Crystal, Space group, Theory, Result
LaAuAl4Ge2, "R-3m, #166", r2SCAN, area-weighted mean surface energy from the Wulff construction 0.92 J m-2; area fraction of the dominant facet family in the Wulff shape 69 %; flatness of the Wulff construction 1; elongation of the crystal's equilibrium form 1.1; Wulff shape sphericity Ψ 0.89; E_f of a 5 nm nanoparticle -0.385 eV/atom
zircon-type TmVO4, -, r2SCAN, area-weighted mean surface energy from the Wulff construction 0.83 J m-2; area fraction of the dominant facet family in the Wulff shape 62 %; flatness of the Wulff construction 1; elongation of the crystal's equilibrium form 1.65; Wulff shape sphericity Ψ 0.85; E_f of a 5 nm nanoparticle -3.235 eV/atom
NaSi(CN2)N, "Pca21, #29", r2SCAN, area-weighted mean surface energy from the Wulff construction 0.68 J m-2; area fraction of the dominant facet family in the Wulff shape 56 %; flatness of the Wulff construction 2.28
InPO4, I41/amd, r2SCAN, area-weighted mean surface energy from the Wulff construction 0.83 J m-2; area fraction of the dominant facet family in the Wulff shape 58 %; flatness of the Wulff construction 1; elongation of the crystal's equilibrium form 1.74; Wulff shape sphericity Ψ 0.86; E_f of a 5 nm nanoparticle -2.136 eV/atom